First-principles data

Calculations on Th3Ni6H in R32 with r2SCAN meta-GGA yield a net magnetic moment μ of 0.00 μ_B/atom.

Calculations on BiCuSe2 in P6_3mc with r²SCAN+rVV10 yield a net magnetic moment μ of 0.00 μ_B/atom.

With r2SCAN meta-GGA, we obtain for Mg2Pt2SnSi in Pmc21 a net magnetic moment μ of 0.00 μ_B/atom.

With DFT (PBE), we obtain for BaGe in Cmcm a net magnetic moment μ of 0.00 μ_B/atom.

Calculations on eitelite Na2Mg(CO3)2 with HSE06+D3 yield a net magnetic moment μ of 0.00 μ_B/atom.

Calculations on BaRh2Si2 in I4/mmm with DFT (PBE) yield a net magnetic moment μ of 0.00 μ_B/atom.

With r2SCAN meta-GGA, we obtain for CdSb2S4 in C2/m a net magnetic moment μ of 0.00 μ_B/atom.

Calculations on Cd2SiO4 in Fd-3m with r2SCAN meta-GGA yield a net magnetic moment μ of 0.00 μ_B/atom.

With r2SCAN meta-GGA, we obtain for BaAl3 in Pmmm a net magnetic moment μ of 0.05 μ_B/atom.

Calculations on Na2ZrF6 in P-1 with r2SCAN meta-GGA yield a net magnetic moment μ of 0.00 μ_B/atom.

With r2SCAN meta-GGA, we obtain for AlB in Cmcm a net magnetic moment μ of 0.00 μ_B/atom.

With r²SCAN+D4, we obtain for CuAlTe2 in I-42d a net magnetic moment μ of 0.00 μ_B/atom.

With r²SCAN+D4, we obtain for 1T-PtSe2 a net magnetic moment μ of 0.00 μ_B/atom.

With r2SCAN meta-GGA, we obtain for KZnP in P63/mmc a net magnetic moment μ of 0.00 μ_B/atom.

Calculations on CaAl2O(BO3)2 in R32 with r²SCAN+rVV10 yield a net magnetic moment μ of 0.00 μ_B/atom.

Calculations on β-NaVO3 with r2SCAN meta-GGA yield a net magnetic moment μ of 0.00 μ_B/atom.

Calculations on BaMgGa2C6 in R3m with r2SCAN meta-GGA yield a net magnetic moment μ of 0.00 μ_B/atom.

With r²SCAN+rVV10, we obtain for Li4Sc5Po6Te4 in P-3m1 a net magnetic moment μ of 0.00 μ_B/atom.

With r2SCAN meta-GGA, we obtain for BaZrN2 in P4/nmm a net magnetic moment μ of 0.00 μ_B/atom.

With r2SCAN meta-GGA, we obtain for Sr2Ta2O7 in Cmcm a net magnetic moment μ of 0.00 μ_B/atom.

With r2SCAN meta-GGA, we obtain for TlCaF3 in R3c a net magnetic moment μ of 0.00 μ_B/atom.

With r2SCAN meta-GGA, we obtain for NaVN2 in R-3m a net magnetic moment μ of 0.00 μ_B/atom.

Calculations on BaCa2LaSi2 in P4/nmm with DFT (PBE) yield a net magnetic moment μ of 0.12 μ_B/atom.

Calculations on ErScIr2 in Fm-3m with r2SCAN meta-GGA (remark: 4f moments left out) yield a net magnetic moment μ of 0.00 μ_B/atom.

Calculations on Ti5Ga3 in P6_3/mcm with r2SCAN meta-GGA yield a net magnetic moment μ of 0.22 μ_B/atom.

With r2SCAN meta-GGA, we obtain for DyCoGa4Si in P4/mmm (remark: 4f moments left out) a net magnetic moment μ of 0.00 μ_B/atom.

Calculations on CeHfN2 in R-3m with HSE06 hybrid DFT yield a net magnetic moment μ of 0.00 μ_B/atom.

With r²SCAN+rVV10, we obtain for ordered W0.25Mo0.75Se2 in P6_3/mmc a net magnetic moment μ of 0.00 μ_B/atom.

Calculations on BiGaS3 in Ama2 with optB86b-vdW yield a net magnetic moment μ of 0.00 μ_B/atom.

Calculations on In2Ga2Sn5S16 in P-3m1 with HSE06+D3 yield a net magnetic moment μ of 0.00 μ_B/atom.

Calculations on ScCo6P4 in P-6m2 with r2SCAN meta-GGA yield a net magnetic moment μ of 0.00 μ_B/atom.

Calculations on TiPdPt2 in P4/nmm with r2SCAN meta-GGA yield a net magnetic moment μ of 0.00 μ_B/atom.